First-principles data

r²SCAN+rVV10 run on cubic HoTl (110)/zinc-blende zinc telluride (110) (remark: this method failed a lab check: work of separation) finished: work of separation W_sep = 1.04 J m⁻²
r²SCAN+rVV10 with HSE06 band edges run on I-42d CuBS2(103) on P42/mnm SnO2(101) finished: hole barrier from CuBS2 into SnO2 = 1.92 eV, electron barrier from SnO2 into CuBS2 = 1.81 eV
r²SCAN+rVV10 run on bilayer of VAgP2S6 (remark: this method failed a lab check: work of separation) finished: ideal work of separation = 0.253 J m⁻²
r²SCAN+rVV10 with HSE06 band edges run on cubic calcium oxide (100)/hexagonal molybdenum diselenide (0001) stack finished: hole barrier from CaO into MoSe2 = -0.318 eV, electron barrier from MoSe2 into CaO = 3.59 eV
r²SCAN+rVV10 run on gold (111) on a rock salt-type vanadium nitride (001) substrate finished: work of separation W_sep = 1.48 J m⁻², work of adhesion (limited to the metal's work of cohesion) = 1.48 J m⁻², Young's contact angle = 78.1 degrees, interfacial separation = 2.49 Å
r²SCAN+rVV10 run on palladium (111) on a B-type pentoxide-type tantalum pentoxide (111) substrate (remark: this method failed a lab check: a work of adhesion's change between two substrates) finished: work of separation W_sep = 1.07 J m⁻², work of adhesion (limited to the metal's work of cohesion) = 1.07 J m⁻², Young's contact angle = 116 degrees
r²SCAN+rVV10 with HSE06 band edges run on R3m MoS2(0001) on Pm-3m LaAlO3(110) finished: hole barrier from MoS2 into LaAlO3 = 2.02 eV, electron barrier from LaAlO3 into MoS2 = -1.44 eV
r2SCAN run on AlFe3Mn4 [Immm, orthorhombic] finished: net spin moment = 0.00 μB/atom